{"formula": "Zr₂Hf₂Se₃S₅", "case": "isolated sheet", "xc": "DFT-PBEsol", "ionization energy [eV]": 6.00}
{"formula": "zinc-blende CuCl", "sg": "F-43m", "case": "(110) surface, 9.4 Å film", "xc": "DFT-r2SCAN", "ionization energy [eV]": 5.35}
{"formula": "NaKF₂(112̄0) surface", "sg": "R3̄m", "case": "7.0 Å film", "xc": "HSE06@PBE", "ionization energy [eV]": 7.72}
{"formula": "GeSiO₄(110) surface", "sg": "C222₁", "case": "15.2 Å film", "xc": "optB88-vdW", "ionization energy [eV]": 8.40}
{"formula": "Cs2ZrI6", "sg": "Fm-3m", "case": "(111) surface, 13.3 Å film", "xc": "HSE06@PBE", "ionization energy [eV]": 6.16}
{"formula": "Al2PAs", "sg": "R3m", "case": "(11-20) surface, 17.7 Å film", "xc": "DFT-HSE06", "ionization energy [eV]": 5.93}
{"formula": "GaIn₂PAs₂(100) surface", "sg": "Imm2", "case": "4.2 Å film", "xc": "DFT-PBE", "ionization energy [eV]": 5.22}
{"formula": "Al₂SeS", "sg": "R3m", "case": "isolated sheet, 3 layers", "xc": "PBEsol+D3", "remark": "doubtful", "ionization energy [eV]": 5.61}